First-principles data

1. AlN(10-10) slab with a single H adsorbed on every top-layer N and a single NH2 on every top-layer Al, band of the Al-N stretch of NH2 bonded to Al (mixed with the motion of the slab's own bonds; the lower in wavenumber of 2 such; 5 modes per cell) at the reacting site before the step N-H* + HfCl4 → N-HfCl3* + HCl, slab model with a cell area of 0.9 nm²: r2SCAN+rVV10 mean length of the stretching bonds 1.829 Å, Cartesian force constant between the bond's two atoms (along the bond) 15.4 eV/Å²
2. (101)-oriented alpha-cristobalite SiO2 with 4.9 Q3 Si-OH surface sites per nm², band of the Si-O stretch of O bonded to Si and W (mixed with the W-O stretch of O bonded to Si and W; one mode per cell) at the reacting site after the step O-SiMe3* + WF6 → O-WF5* + SiMe3F (earlier: SiMe3(NMe2) binds at O-H and loses NMe2 as HNMe2), slab model with a cell area of 1.6 nm²: r2SCAN+rVV10 (remark: the product may have lower forms) mean length of the stretching bonds 1.660 Å, Cartesian force constant between the bond's two atoms (along the bond) 16.5 eV/Å², share of the named motion in the band 48 %